Calculated properties

Task: estimate the scalar-relativistic r2SCAN result for the Cl–Rb pair (neutral atoms, isolated) (lowest potential curve found, separated-atom asymptote set to zero) (remark: not checked against measurements).
Answer: interaction energy (1.8 Å apart) 4.664 eV, interaction energy (2 Å apart) -0.087 eV and interaction energy (2.2 Å apart) -2.598 eV

Q: What does r2SCAN meta-GGA give for an O atom (bonded to 1 Ga and 3 Zn; 3.55 Å from the defect) at an O vacancy holding two H (charge +2; as one H on metal and a hydroxyl; the missing O was bonded to 2 Ga and 1 Zn; nearest metals Ga at 1.7 Å, Ga at 2.1 Å, Zn at 2.2 Å, Zn at 3.3 Å and Zn at 3.5 Å) in amorphous gallium-zinc oxide (1:1 Ga:Zn) (remark: not checked against measurements; a learned potential made the glass; without the cell's charged background, about 0.2 eV higher per unit of positive charge; with the core hole its sign may differ)?
A: The initial-state O 1s binding-energy shift (relative to its element's mean in the defect-free film) is 0.35 eV and the initial-state O 1s binding-energy shift (relative to the same atom without the defect) is -0.09 eV.

Task: estimate the LAK on r2SCAN geometries result for InP (space group F-43m) doped with 6.1×10²⁰ cm⁻³ Ge occupying 3.12% of the P sublattice (neutral dopants in a periodic supercell, lattice constants fixed at the undoped r2SCAN+rVV10 values, without SOC) (remark: not checked against measurements).
Answer: number of free holes per dopant 1

Task: estimate the ωB97X-D3(BJ) result for gaseous BH(NHMe)2⁺ (doublet, cation of: bis(methylamino)borane).
Answer: zero-point energy 3.340 eV

Q: What does vdW-DF2 give for SiMe3F adsorbed on bare Rh(111) (adsorbed without dissociation, 1.01/nm²) (remark: the same calculation in r2SCAN+rVV10 missed its lab check)?
A: The adsorption energy (negative if bound) is -0.42 eV.

Task: estimate the RPBE ΔSCF on r2SCAN+rVV10 geometries result for a C atom (bonded to H and 2 C, and to 2 Ru of the surface) of intact adsorbed Ru(EtCp)2 on bare, unpassivated (110) RuAl (adsorbed at a surface density of 1.00 × 10¹⁴ per cm²) (remark: its lab check passed, but had no case like this; partly dissociated, with a bond stretched by over 18%; at best metastable, as a reacted form is lower).
Answer: core-level C 1s binding energy (from the Fermi level, calibrated to one measured line) 284.62 eV

Task: estimate the r2SCAN+rVV10 result for a C atom (in CH3; bonded to 3 H, and to Al of the surface) of reacted SiMe3(NMe2) (split into C4H12NSi (on Al and N) and CH3 (on Al)) on bare AlN(10-10) (coverage 1.08 per nm²) (remark: other products may be lower).
Answer: shortest bond length C-H 1.09 Å, longest bond length C-H 1.10 Å, bond length C-Al (to the surface) 1.99 Å and height above the adsorbate-free surface's top heavy atom 2.0 Å

Q: What does rev-vdW-DF2 on r2SCAN+rVV10 geometries give for one Zn atom on free-standing monolayer 1H-MoS2 with a 21.8° tilt boundary of pentagons and heptagons, with Mo-Mo bonds (remark: not checked against measurements; leaving the opening costs more)?
A: The barrier to pass through the sheet from where it lands is 0.79 eV.

Q: What does r2SCAN+rVV10 give for Al grown pseudomorphically on Pd(100)?
A: The biaxial misfit strain (positive if stretched) (against its own fcc (100)) is -2.5 %.

Q: What does r2SCAN meta-GGA give for an O atom (bonded to 2 In and 1 Zn; 3.42 Å from the defect) at an O vacancy (charge 0; the missing O was bonded to 3 In; nearest metals In at 1.4 Å, In at 2.1 Å, In at 2.2 Å, In at 3.2 Å and In at 3.6 Å) in amorphous In-Ga-Zn oxide (In:Ga:Zn = 10:1:1) (remark: such values missed their lab check; a learned potential made the glass)?
A: The quadrupole coupling C_Q of ¹⁷O is 4.34 MHz and the field-gradient asymmetry η is 0.70.

Q: What does HSE06 on r2SCAN geometries give for an O atom (neighbours Ga at 1.86 Å (which has 4 O), Ga at 1.88 Å (4 O), Zn at 2.11 Å (4 O); 2.46 Å from the defect) at interstitial H (charge -1; as H on metal; nearest metals Zn at 1.6 Å, Zn at 1.8 Å, Ga at 2.8 Å, Ga at 2.9 Å and Ga at 3.1 Å) in amorphous gallium-zinc oxide (1:2 Ga:Zn) (remark: such values missed their lab check; a learned potential made the glass; usually not the lowest form at this charge)?
A: The quadrupole coupling C_Q of ¹⁷O is 6.52 MHz and the field-gradient asymmetry η is 0.65.

Q: What does rev-vdW-DF2 give for the reaction AlH2(CH3)* → AlH2* + CH3* on Al-terminated θ-CuAl2(001)?
A: The Al-C distance in the transition state (breaking bond) is 2.19 Å, the magnitude of the transition state's imaginary frequency (rigid slab) is 48 cm-1, the net Bader charge on the adsorbate in the transition state is -0.87 e and the zero-point correction to the forward barrier is -0.04 eV.

Task: estimate the DFT (PBEsol) result for B-doped layered hexagonal AlN (16.7% of cation sites, layers held flat) (stress-free, Al40B8N48 SQS supercell, one configuration) (remark: not checked against measurements).
Answer: energy relative to the wurtzite phase 281.4 meV per formula unit

Task: estimate the B2GP-PLYP-D3(BJ)//ωB97X-D3(BJ) result for the gas-phase dissociative electron attachment e⁻ + TaBr2 → TaBr + Br⁻ (remark: not checked against measurements; includes a large, rough spin-orbit shift; a ground state's spin is unsure; spin-contaminated).
Answer: thermochemical threshold energy at 0 K 1.32 eV

Task: estimate the harmonic transition-state theory on rev-vdW-DF2 result for the reaction Ir(CH2CHCH2)* + H* → Ir* + CH3CHCH2* on Al/Ir-terminated IrAl(110) (remark: this method missed its lab check on barriers; a much lower path may exist).
Answer: log10 of the forward rate constant in s⁻¹ (200 °C, per site at unit coverages) -2.1, log10 of the forward rate constant in s⁻¹ (300 °C, per site at unit coverages) 0.3, log10 of the forward rate constant in s⁻¹ (400 °C, per site at unit coverages) 2.1 and log10 of the backward rate constant in s⁻¹ (300 °C, per site at unit coverages) 8.7

Task: estimate the ωB97M-V/SMD//B3LYP-D4 with 12 explicit outer waters and a learned potential's vibrations result for the aqueous conversion of [Ta(C10H12N2O8)(OH)(H2O)] (square antiprismatic, singlet, ligand bound by 2 amine N and 4 carboxyl O) to [Ta(C10H12N2O8)(OH)] (pentagonal bipyramidal, singlet, ligand bound by 2 amine N and 4 carboxyl O) (balanced by liquid water; ligand, in any protonation state: ethylenediaminetetraacetate) (remark: not checked against measurements; unsure by about 10 kJ/mol).
Answer: standard Gibbs energy change at 25 °C 43.0 kJ/mol

Q: What does rev-vdW-DF2//r2SCAN+rVV10 give for the reaction [C5H14NSi]* + GaMe3 → Me* + [C5H14NSi]GaMe2* (GaMe3 = trimethylgallium) at a full inhibitor layer of (dimethylamino)trimethylsilane (bound by SiMe3(NMe2) → SiC5H14N* + ½ H2; 2.0 per nm²) on bare Mo(110) (1.54 nm² cell) (remark: not checked against measurements)?
A: The reaction energy (from the separated reactants to the adsorbed products) is 0.24 eV.

Task: estimate the HSE06 hybrid DFT result for F on As's site in CuAu-ordered GaAlAs2 (space group P-4m2) (an ordered alloy, with the pure elements as reservoirs) (remark: not checked against measurements).
Answer: formation energy with Fermi level in mid gap -1.31 eV, most stable charge with Fermi level in mid gap 0.00 e, formation energy with Fermi level at valence band top (charge +2) -2.76 eV, formation energy with Fermi level at valence band top (charge 0) -1.31 eV and formation energy with Fermi level at valence band top (charge -2) 1.74 eV

Q: What does harmonic transition-state theory on RPBE//rev-vdW-DF2 give for the reaction NH3* + F* → NH2* + HF* on Al-terminated γ-TiAl(110)?
A: The log10 of the backward rate constant in s⁻¹ (300 °C, per site at unit coverages) is 8.1.

Q: What does scalar-relativistic r2SCAN give for the As–I pair (neutral atoms, isolated) (lowest electronic state found, head-on collision, vs. center-of-mass energy) (remark: not checked against measurements)?
A: The distance of closest approach (at 1000 eV) is 0.669 Å and the distance of closest approach (at 3000 eV) is 0.4719 Å.

Q: What does r2SCAN on r2SCAN+rVV10 geometries give for a Cl atom (in BCl2; bonded to B) of reacted BCl3 (split into BCl2 (on O and Ru) and Cl (on Ru)) on Ru(0001) with one hcp-bound O atom per four top-layer Ru atoms (2×2 periodicity) (adsorbed at a surface density of 0.99 × 10¹⁴ per cm²) (remark: other products may be lower)?
A: The Bader charge of Cl (ground state) is -0.70 e, the Bader charge of Cl (with the core hole, counting its charge) is -0.01 e and the adsorbate's gain of Bader electrons with the core hole (which overstates the charge transfer) is 0.50.

Task: estimate the harmonic transition-state theory on rev-vdW-DF2 result for CCCCC* → CCC* + C2* on Ni-terminated δ-Ni2Si(100) (b < a < c) (remark: this method missed its lab check on barriers; the surface itself rearranges).
Answer: log10 of the forward rate constant in s⁻¹ (200 °C) -2.9, log10 of the forward rate constant in s⁻¹ (300 °C) -0.3, log10 of the forward rate constant in s⁻¹ (400 °C) 1.6 and log10 of the backward rate constant in s⁻¹ (300 °C, per site at unit coverages) 2.5

Q: What does HSE06 on r2SCAN geometries give for an O atom (bonded to 2 In and 1 Zn at 1.86 to 2.08 Å) in amorphous InGaZnO4 generated with a cooling rate of 270 K/ps (quenched structure 2, no defects) (remark: such values missed their lab check; a learned potential made the glass)?
A: The quadrupole coupling C_Q of ¹⁷O is 4.88 MHz.

Task: estimate the optB88-vdW//rev-vdW-DF2 result for MoOI4 on Si-terminated Mo5Si3(110) (remark: the same calculation in rev-vdW-DF2 missed its lab check; some starts fell apart, so it may be short-lived).
Answer: adsorption energy (negative if bound) -4.41 eV and formation energy (against Mo(s), HI(g), H2O(g) and H2(g)) -5.74 eV

Q: What does HSE06-D3(BJ)//r2SCAN+rVV10 give for the reaction O-[C3H7Cl2Si]* + MoCl5 → O-MoCl4* + [C3H7Cl2Si]Cl at a full inhibitor layer of trichloro(propyl)silane (bound by Si(nPr)Cl3 + H* → SiC3H7Cl2* + HCl; 2.7 per nm²), less one molecule per cell, on a-Al2O3 (7.2 OH/nm²) (in-plane cell area 1.11 nm²) (remark: not checked against measurements; one patch of a glass that a learned potential made; the slab has a lower form)?
A: The reaction energy (from the separated reactants to the adsorbed products) is -0.83 eV and the reaction energy (from the separated reactants to the separated products) is -0.47 eV.

Q: What does LAK + Boltzmann transport with a constant mean free path give for BaIn2 (space group Imma) (r2SCAN structure, axes a < b < c) (remark: the same calculation in r2SCAN missed its lab check)?
A: The apparent carrier density from the size of the mean Hall coefficient at 295 K is 0.512 ×10²² cm⁻³ and the Hall mobility at 295 K per nm of mean free path is 1.79 cm²/(V s).

Q: What does ωB97M-V//ωB97X-D3(BJ) give for gaseous NbO(OH) (name: hydroxooxoniobium)?
A: The change in the cation's energy on relaxing from the neutral's geometry is -0.16 eV.

Q: What does HSE06 on r2SCAN geometries give for an O atom (bonded to 4 In; 3.95 Å from the defect) at interstitial H (charge +1; as a hydroxyl; nearest metals Zn at 2.4 Å, Zn at 2.5 Å, Ga at 2.6 Å, In at 2.7 Å and In at 2.8 Å) in amorphous oxide with a metal composition of In:Ga:Zn = 4:2:3 (remark: such values missed their lab check; a learned potential made the glass)?
A: The quadrupole coupling C_Q of ¹⁷O is -2.45 MHz.

Q: What does transition-state theory on rev-vdW-DF2//r2SCAN+rVV10 (no better than guessing on published processes) give for the initial uptake of (ethylcyclopentadienyl)(pyrrolyl)ruthenium after the inhibitor acetic acid (100 Pa; a full layer wherever it stays) on clean Ru(0001) compared with amorphous SiO2 with an OH density of 4.1 nm⁻² (precursor gas at 10 Pa) (remark: this method missed its lab check on sticking probabilities; first steps on ideal surfaces, not a film's selectivity; one patch of a glass that a learned potential made; the slab has a lower form; this approach missed its lab check on selectivity; uptake on Ru(0001) is rough; uptake on SiO2 is rough)?
A: The log10 of the uptake rate on Ru(0001) over that on SiO2 (150 °C) is -45.6.

Task: estimate the r2SCAN meta-GGA result for an O atom (bonded to 2 In, 1 Ga and 1 Zn; 2.98 Å from the defect) at an O vacancy holding one H (charge +1; as H on metal; the missing O was bonded to 1 In and 3 Zn; nearest metals Zn at 1.9 Å, Zn at 1.9 Å, Zn at 1.9 Å, In at 2.4 Å and Zn at 3.4 Å) in amorphous In-Ga-Zn oxide (In:Ga:Zn = 1:1:4) (remark: not checked against measurements; a learned potential made the glass; without the cell's charged background, about 0.2 eV higher per unit of positive charge; with the core hole its sign may differ).
Answer: initial-state O 1s binding-energy shift (relative to its element's mean in the defect-free film) 0.37 eV and initial-state O 1s binding-energy shift (relative to the same atom without the defect) 0.15 eV

Q: What does r2SCAN + Boltzmann transport with a constant mean free path give for LuNiPb (space group P-62m) (structure optimized with r2SCAN) (remark: this method missed its lab check; so anisotropic that a polycrystal's value can lie far from the mean)?
A: The apparent carrier density from the size of the mean Hall coefficient at 295 K is 0.513 ×10²² cm⁻³ and the Hall mobility at 295 K per nm of mean free path is 5.30 cm²/(V s).

Task: estimate the HSE06-D3(BJ)//r2SCAN+rVV10 result for the reaction Ge (adatom) + Ga (top layer) → Ge (top layer) + Ga (adatom) (an adatom's exchange into the top layer) on GaN(11-20) surface without adsorbates (in-plane supercell area 1.14 nm²) (remark: not checked against measurements).
Answer: reaction energy -0.56 eV